DFT results

Task: estimate the ωB97M(2)//PBE0-D3(BJ) result for the gas-phase reaction BCl2I → BClI + Cl (remark: not checked against measurements).
Answer: BDE_298 491.0 kJ/mol

Q: What does CCSD(T)//PBE0-D3(BJ) give for the gas-phase reaction W(CO)5(SMe2) → W(CO)4(SMe2) + CO?
A: The BDE_298 is 168.3 kJ/mol.

Q: What does PBE0-D3(BJ) give for the gas-phase reaction TeCl(SMe) → TeCl + SMe (remark: not checked against measurements; spin-orbit coupling is treated only roughly)?
A: The BDE_298 is 218.4 kJ/mol and the ΔS_rxn at 298 K and 1 bar is 140 J/(mol K).

Q: What does PBE0-D3(BJ) give for the gas-phase reaction Zr(NMe2)3(NSi2H6) → Zr(NMe2)3 + NSi2H6 (NSi2H6: disilylamido) (remark: not checked against measurements)?
A: The BDE_298 is 455.4 kJ/mol and the ΔS_rxn at 298 K and 1 bar is 194 J/(mol K).

Q: What does r2SCAN-D4//PBE0-D3(BJ) give for the gas-phase reaction Si(NMe2)3(OiPr) → Si(NMe2)3 + OiPr (remark: not checked against measurements)?
A: The BDE_298 is 476.4 kJ/mol.

Task: estimate the CCSD(T)//PBE0-D3(BJ) result for the gas-phase reaction BiMe2(iPr) → BiMe2 + iPr (remark: not checked against measurements).
Answer: BDE_298 197.2 kJ/mol

Q: What does ωB97M-V//PBE0-D3(BJ) give for the gas-phase reaction Ti(SiH3)(NMe2)3 → Ti(NMe2)3 + SiH3 (remark: not checked against measurements)?
A: The BDE_298 is 235.1 kJ/mol, the reaction Gibbs free energy at 298 K and 1 bar is 186 kJ/mol, the reaction Gibbs free energy at 500 K and 1 bar is 152 kJ/mol and the reaction Gibbs free energy at 700 K and 1 bar is 118 kJ/mol.

Q: What does ωB97M(2)//PBE0-D3(BJ) give for the gas-phase reaction Zn(NEt2)2 → Zn(NEt2) + NEt2 (remark: not checked against measurements)?
A: The BDE_298 is 313.5 kJ/mol.

Task: estimate the PBE0-D3(BJ) result for the gas-phase reaction ZrCpMe3 → ZrCpMe2 + Me (remark: not checked against measurements).
Answer: BDE_298 293.3 kJ/mol and ΔS_rxn at 298 K and 1 bar 155 J/(mol K)

Q: What does ωB97M-V//PBE0-D3(BJ) give for the gas-phase reaction Hf(iBu)(OMe)3 → Hf(OMe)3 + iBu (remark: not checked against measurements)?
A: The BDE_298 is 310.3 kJ/mol, the reaction Gibbs free energy at 298 K and 1 bar is 243 kJ/mol, the reaction Gibbs free energy at 500 K and 1 bar is 194 kJ/mol and the reaction Gibbs free energy at 700 K and 1 bar is 146 kJ/mol.

Task: estimate the ωB97M-V//PBE0-D3(BJ) result for the gas-phase reaction WF5(OH) → WF4(OH) + F.
Answer: BDE_298 452.0 kJ/mol, reaction Gibbs free energy at 298 K and 1 bar 410 kJ/mol, reaction Gibbs free energy at 500 K and 1 bar 381 kJ/mol and reaction Gibbs free energy at 700 K and 1 bar 352 kJ/mol

Q: What does r2SCAN-D4//PBE0-D3(BJ) give for the gas-phase reaction MgCp(NiPr2) → MgCp + NiPr2 (remark: not checked against measurements)?
A: The BDE_298 is 272.5 kJ/mol.

Task: estimate the r2SCAN-D4//PBE0-D3(BJ) result for the gas-phase reaction In(dmp)3 → In(dmp)2 + dmp (dmp: 3-dimethylaminopropyl) (remark: not checked against measurements).
Answer: BDE_298 238.9 kJ/mol

Q: What does r2SCAN-D4//PBE0-D3(BJ) give for the gas-phase reaction LaCp3(py) → LaCp3 + pyridine (py: pyridine) (remark: not checked against measurements)?
A: The BDE_298 is 78.8 kJ/mol.

Q: What does PBE0-D3(BJ) give for the gas-phase reaction CoCp(CO)(PF3) → CoCp(CO) + PF3 (remark: this method missed its lab check)?
A: The BDE_298 is 121.1 kJ/mol and the ΔS_rxn at 298 K and 1 bar is 190 J/(mol K).

Task: estimate the PBE0-D3(BJ) result for the gas-phase reaction Ge(allyl)Cl3 → GeCl3 + allyl (remark: not checked against measurements).
Answer: BDE_298 247.4 kJ/mol and ΔS_rxn at 298 K and 1 bar 169 J/(mol K)

Task: estimate the ωB97M-V//PBE0-D3(BJ) result for the gas-phase reaction SnCl2(NMe2)2 → SnCl(NMe2)2 + Cl.
Answer: BDE_298 364.5 kJ/mol, reaction Gibbs free energy at 298 K and 1 bar 320 kJ/mol, reaction Gibbs free energy at 500 K and 1 bar 288 kJ/mol and reaction Gibbs free energy at 700 K and 1 bar 257 kJ/mol

Task: estimate the ωB97M(2)//PBE0-D3(BJ) result for the gas-phase reaction CrF4 → CrF3 + F.
Answer: BDE_298 384.2 kJ/mol

Task: estimate the ωB97M(2)//PBE0-D3(BJ) result for the gas-phase reaction CH2I2 → CHI2 + H.
Answer: BDE_298 405.0 kJ/mol

Task: estimate the CCSD(T)//PBE0-D3(BJ) result for the gas-phase reaction FeI2 → FeI + I (remark: a ground state's spin is unsure; a large T1 diagnostic).
Answer: BDE_298 355.1 kJ/mol

Q: What does ωB97M-V//PBE0-D3(BJ) give for the gas-phase reaction InI2 → InI + I (remark: not checked against measurements)?
A: The BDE_298 is 88.5 kJ/mol, the reaction Gibbs free energy at 298 K and 1 bar is 59 kJ/mol, the reaction Gibbs free energy at 500 K and 1 bar is 37 kJ/mol and the reaction Gibbs free energy at 700 K and 1 bar is 15 kJ/mol.

Q: What does PBE0-D3(BJ) give for the gas-phase reaction TeH(hmds) → TeH + hmds (hmds: bis(trimethylsilyl)amido) (remark: not checked against measurements; spin-orbit coupling is treated only roughly)?
A: The BDE_298 is 223.0 kJ/mol and the ΔS_rxn at 298 K and 1 bar is 172 J/(mol K).

Task: estimate the r2SCAN-D4//PBE0-D3(BJ) result for the gas-phase reaction Ti(vinyl)(NMe2)3 → Ti(NMe2)3 + vinyl (remark: not checked against measurements).
Answer: BDE_298 303.7 kJ/mol

Task: estimate the ωB97M(2)//PBE0-D3(BJ) result for the gas-phase reaction BPhCl2 → BCl2 + Ph (remark: not checked against measurements).
Answer: BDE_298 507.3 kJ/mol